DFT results

| Crystal | Space group | Method | Remark | Result |
|---|---|---|---|---|
| tetragonal Zr2MnZn | P4/mmm | DFT-r2SCAN | - | mean local plus induced spin moment per Mn atom 1.96 μ_B |
| triclinic CsV2MoO8 | P-1 | r2SCAN+U | - | mean local plus induced spin moment per Mo atom 1 μ_B |
| triclinic AgS2O6F2 | P-1 | r2SCAN+rVV10 | - | mean local plus induced spin moment per Ag atom 1 μ_B |
| cubic Ba2PaWO6 | Fm-3m | DFT-r2SCAN | - | mean local plus induced spin moment per W atom 2.87 μ_B |
| trigonal Rb3CdNi2F9 | P-3m1 | r2SCAN+U | - | mean local plus induced spin moment per Ni atom 2 μ_B |
| monoclinic FeHBr4 | Cc | r2SCAN+U+rVV10 | - | mean local plus induced spin moment per Fe atom 5 μ_B |
| tetragonal Rb3CrF7 | P4/mbm | r2SCAN+U | - | mean local plus induced spin moment per Cr atom 2 μ_B |
| monoclinic Mg2Mn(PO4)2 | P21/c | r2SCAN+U | - | mean local plus induced spin moment per Mn atom 5 μ_B |
| rhombohedral ZnMnTi2O6 | R3 | r2SCAN+U | - | mean local plus induced spin moment per Mn atom 5 μ_B |
| tetragonal Ni2IrPd | P4/mmm | DFT-r2SCAN | - | mean local plus induced spin moment per Ni atom 1.2 μ_B |
| triclinic SmMn(SeO3)2Cl | P-1 | r2SCAN+U | - | mean local plus induced spin moment per Mn atom 5 μ_B |
| triclinic AgAu2F8 | P-1 | r2SCAN+rVV10 | - | mean local plus induced spin moment per Ag atom 1 μ_B |
| CuNi2TeO6 | P1 | r2SCAN+U | - | mean local plus induced spin moment per Cu atom 1 μ_B |
| monoclinic Sr2ScCrO6 | C2/m | r2SCAN+U | - | mean local plus induced spin moment per Cr atom 1 μ_B |
| cubic NbMnRuSn | F-43m | DFT-r2SCAN | - | mean local plus induced spin moment per Mn atom 3.33 μ_B |
| orthorhombic YFeSi3 | Cmmm | DFT-r2SCAN | With all its spins parallel, the crystal lies 9.0 meV per spin above this order in r2SCAN, which is far less than in the model. So its spins don't follow the model, and none of these values can be relied on | mean local plus induced spin moment per Fe atom 1.32 μ_B |
| tetragonal BaLaFe2O6 | P4/mmm | DFT-r2SCAN | - | mean local plus induced spin moment per Fe atom 4.34 μ_B |
| monoclinic RbVBP2O8(OH) | P21/c | r2SCAN+U | - | mean local plus induced spin moment per V atom 2 μ_B |
| monoclinic Rb4RuO5 | C2 | DFT-r2SCAN | - | mean local plus induced spin moment per Ru atom 1.98 μ_B |
| orthorhombic Rb2VS3 | Cmcm | r2SCAN+rVV10 | - | mean local plus induced spin moment per V atom 1 μ_B |
| tetragonal Cr2CoIr | I4/mmm | DFT-r2SCAN | With all its spins parallel, the crystal lies 191 meV per spin above this order in r2SCAN, which is far less than in the model. So its spins don't follow the model, and none of these values can be relied on | mean local plus induced spin moment per Cr atom 2.65 μ_B; mean local plus induced spin moment per Co atom 1.58 μ_B |
| rhombohedral BaNi2V2O8 | R-3 | r2SCAN+U | - | mean local plus induced spin moment per Ni atom 2 μ_B |
| La3FeAlS7 | P63 | DFT-r2SCAN | - | mean local plus induced spin moment per Fe atom 3.88 μ_B |
| CdMnIn2Cl6 | R-3 | r2SCAN+U+rVV10 | - | mean local plus induced spin moment per Mn atom 5 μ_B |